{"formula": "MgHf2B6", "sg": "P6/mmm", "case": "lattice parameters set to MgNb2B6 values", "xc": "vdW-DF-cx", "density of states N(E) averaged over approximately E_F ± 0.2 eV [states/eV per atom]": 0.149}
{"formula": "W4Cr3", "sg": "R-3m", "xc": "DFT (PBEsol)", "elastic stiffness c33 [GPa]": 464.0, "elastic stiffness c44 [GPa]": 150.0, "ν_H": 0.303, "longitudinal sound speed in the polycrystalline material [km/s]": 5.585, "transverse sound velocity v_t of the polycrystalline aggregate [km/s]": 2.968, "θ_D from elastic constants [K]": 410.5}
{"formula": "LiNbO3-type zinc metagermanate", "sg": "R3c", "xc": "DFT (r2SCAN)", "atomic volume [Å^3/atom]": 9.5}
{"formula": "Mg4LaAl3", "sg": "P4/mmm", "case": "-3% biaxial strain in the (100) plane", "xc": "TM", "calculated energy band gap [eV]": 0.00}